First-principles data

Ba2CPNBr2 in Cm
functional: r2SCAN meta-GGA
volume: 30.7 Å³ per atom

Cd2MgSe2Te in Imm2
functional: r2SCAN meta-GGA
volume: 30.2 Å³ per atom

Sr2AgMg in P21/m
functional: r2SCAN+D3(BJ)
volume: 34.7 Å³ per atom

TlSb2 in P6/mmm
functional: PET-MAD-S 1.6 (machine-learned potential)
volume: 28.8 Å³ per atom

Fe2Pd4CuAg in P4/mmm, 1/1 SL
functional: GGA-PBEsol
volume: 13.7 Å³ per atom

CaLaGa4 in F-43m
functional: HSE06 hybrid DFT
volume: 21.4 Å³ per atom

CrRu5 in P4/mmm
functional: GGA-PBEsol
volume: 13.1 Å³ per atom

Hf2Pd2Ni2ZnGa in P-4m2, 1 + 1 superlattice
functional: GGA-PBEsol
volume: 14.7 Å³ per atom

TaNbAs4 in P2/c, 2/2 SL
functional: GGA-PBEsol
volume: 17.7 Å³ per atom

Ca2Eu2As2O in I4/mmm, 1/1 SL
functional: GGA-PBEsol
volume: 22.8 Å³ per atom

LaNiSnN in P4/nmm
functional: r2SCAN+rVV10
volume: 18.0 Å³ per atom

TiCoPtAl in Pmma
functional: EAM (force field)
volume: 14.7 Å³ per atom

ZrTa3Sn2 in Fmm2
functional: r2SCAN meta-GGA
volume: 20.4 Å³ per atom

SrCaVO3 in P2/m, 1/1 SL
functional: MACE-MPA-0 (machine-learned potential)
remark: not the ground state
volume: 13.8 Å³ per atom

D023 TiAl3 in I4/mmm
functional: DFT-LDA
volume: 14.9 Å³ per atom

Zr2Ta2SeSTe6 in P3m1, 2/2 SL
functional: r2SCAN+D3(BJ)
volume: 27.2 Å³ per atom